LDA run on MgZn3Ge2Si2N8 in P1 finished: energy of mixing ΔE_mix (reference states: Zn2GeSiN4 and Mg2GeSiN4, both in space group P21) = -2.198 meV atom⁻¹